Computed values

formula & symmetry & system & functional & remark & surface energy γ [J/m²] \\
\hline
ZrOS & P-62m, No. 189 & (10-11) surface plane & r2SCAN meta-GGA & perhaps lowered by a distortion & 0.25 \\